K₂CaTa₂O₇ [I4/mmm] | PBEsol | electron band mass 0.43 m_0
Li₂CdGeSe₂Te₂ [Fmm2] | r2SCAN | E_form -0.73 eV/atom
HfTaPt₁₀ [C2/m], -2% biaxial strain in the (001) plane | PBEsol | average volume per atom 15.2 A^3/atom
Ti₂WPt [Fm3̄m], on the lattice of Ti2WCu | r²SCAN+rVV10 (remark: doubtful) | ⟨v_F⟩ 3.632 10⁵ m/s
ordered In₀.₅Ga₀.₅S₀.₅Se₀.₅ [P3m1], +0.75% biaxial strain in the (0001) plane | r²SCAN+D3(BJ) | ΔE vs. the undeformed cell 0.855 meV/atom | mean in-plane normal stress in the tension-positive convention 0.763 GPa
Hf2ThO3I6 [Cm] | rVV10 | K_0 47 GPa
Ga₃GeCN₃ [Pm], at 1.5 GPa | BEEF-vdW | average volume per atom 11.9 A^3/atom
K₂TlCl₃ [Immm] | LDA | average volume per atom 28.9 A^3/atom